Simulation summary

Compound & Case & Functional & Remark & k$_B$ T² d ln k$_{des}$/dT for molecular desorption at 250 °C [eV] & log10 of the molecular desorption rate constant in s⁻¹ at 150 °C & log10 of the molecular desorption rate constant in s⁻¹ at 250 °C & log10 of the molecular desorption rate constant in s⁻¹ at 350 °C \\
\hline
amorphous HfO2 with 6.7 OH per nm² & tetraisopropoxohafnium adsorbed on a full inhibitor layer of (dimethylamino)trimethylsilane (bound by SiMe3(NMe2) + H* → SiC3H9* + C2H7N; 2.5 per nm²), 1.19 nm² cell & transition-state theory on HSE06-D3(BJ)//r2SCAN+rVV10 & not checked against measurements; crowded by its periodic images; one patch of a glass that a learned potential made; with estimated vibrations & 1.07 & 7.1 & 9.6 & 11.2 \\